First-principles data

[RS-DDH] TlIBr6 [P-1]: computed VBM–CBM gap = 2.89 eV
[revTPSS] Ba2Mg2Sb2O [I4/mmm] (remark: doubtful: the gap is so narrow that the bands may be crossed or inverted): computed VBM–CBM gap = 0.06 eV
[LDA] CsRbNbCl4Br2 [I-4m2], -3% uniaxial strain along [001]: computed VBM–CBM gap = 0.00 eV
[r2SCANh] monoclinic silicon tetrafluoride [C2/c]: computed VBM–CBM gap = 10.02 eV
[HSE06+D3] trigonal Al2Cd2Se3Te2 [P-3m1]: computed VBM–CBM gap = 1.81 eV
[HSE06] Ti3Mo2Al [P4/mmm], at 8 GPa: computed VBM–CBM gap = 0.00 eV
[HISS] orthorhombic Sn4Ag [Ccce]: computed VBM–CBM gap = 0.00 eV
[HSE06] tetragonal TiCu2MgSe4 [I-4]: computed VBM–CBM gap = 1.84 eV